## Ga$_2$TeS (Cm), substitutional Zn on the Ga site ($\mathrm{Zn_{Ga}}$) (site 1 of 6), 1 in 18
rVV10 results
remark: doubtful
M$_{tot}$ per cell: 0.499 μB
highest spin moment of any atom: 0.058 μB

## FeB$_4$ (P6$_3$/mmc), substitutional O on the B site ($\mathrm{O_{B}}$) (7-fold site), 1 in 32
GGA-PBEsol results
remark: doubtful
M$_{tot}$ per cell: 3.222 μB
highest spin moment of any atom: 0.494 μB

## InNbO$_4$ (P2/c), substitutional Li on the In site ($\mathrm{Li_{In}}$), 1 in 8
r2SCAN meta-GGA results
M$_{tot}$ per cell: 2 μB
highest spin moment of any atom: 0.653 μB

## Fr4AuCl3 (Cmmm), neutral Au interstitial, 32-atom cell
GGA-PBEsol results
M$_{tot}$ per cell: 1 μB
highest spin moment of any atom: 0.137 μB